F occupying the oxygen site in underdense a-InGaZnO4 (ρ = 5.24 g cm⁻³), at an O site with original Zn–O bonds of 1.99 and 2.00 Å and In–O bonds of 2.05 and 2.16 Å | HISS (remark: a learned potential made the glass; not checked against measurements; one site in one model) | O-vacancy filling reaction energy vs. ½F2 (q_empty = 0, q_filled = +1, EF at CBM, favorable below zero): -3.79 eV | O-vacancy filling reaction energy vs. ½F2 (q_empty = +2, q_filled = +1, EF at CBM, favorable below zero): -5.13 eV